Simulation summary

[DFT (PBEsol)] NiFe, (110) film, about 9 Å thick ({100} on the underlying cubic axes), with Ru for the outermost Fe: magnetic moment per atom = 1.47 μB/atom
[DFT-LDA] bcc Fe (space group Im-3m), (001) surface, 18.4 Å film: magnetic moment per atom = 2.27 μB/atom
[vdW-DF-cx] rutile CrO2 (space group P42/mnm), (100) surface, 4.4 Å film: magnetic moment per atom = 0.67 μB/atom
[DFT (PBEsol)] Mn-Fe-Co compound MnFeCo (space group P3m1), (11-20)-oriented surface, 6.1 Å slab (remark: doubtful): magnetic moment per atom = 1.22 μB/atom
[r2SCAN+rVV10] CdI2-type FeI2: magnetic moment per atom = 1.33 μB/atom
[DFT (PBEsol)] rutile VO2(001) surface (space group P42/mnm), 7.1 Å slab: magnetic moment per atom = 0.20 μB/atom
[rev-vdW-DF2] FeC2N2S2 (space group C2/m), nanosheet, number of layers: 2: magnetic moment per atom = 0.57 μB/atom
[DFT-LDA] B20 MnSi(001) surface, 9.0 Å slab: magnetic moment per atom = 0.74 μB/atom
[PW91] cesium iron arsenide (CsFe2As2) (space group I4/mmm), (101)-oriented surface, 7.2 Å slab: magnetic moment per atom = 0.68 μB/atom
[DFT-LDA] manganese nickel titanium oxide (Mn3NiTi2O8) (space group R-3m) (remark: not the ground state): magnetic moment per atom = 1.04 μB/atom
[DFT-LDA] manganese cadmium silicide (Mn2CdSi) (space group P4/mmm), (110)-oriented surface, 7.7 Å slab: magnetic moment per atom = 1.17 μB/atom
[TPSS] hafnium titanium vanadium oxide (HfTi2VO8) (space group Cm): magnetic moment per atom = 0.08 μB/atom
[DFT (PBEsol)] Fe-Ni compound Fe4Ni (space group I4/mmm), (001)-oriented surface, 21.3 Å slab: magnetic moment per atom = 2.29 μB/atom
[DFT-LDA] Fe-Co compound FeCo2 (space group I4/mmm), (001)-oriented surface, 15.9 Å slab: magnetic moment per atom = 1.84 μB/atom
[DFT (PBEsol)] Cu, (001)-oriented slab, approx. thickness 7 Å, Co instead of the outermost Cu: magnetic moment per atom = 0.92 μB/atom
[DFT (PBEsol)] Co-Ni-Cu compound CoNiCu (space group Imm2), (100)-oriented surface, 6.1 Å slab: magnetic moment per atom = 0.84 μB/atom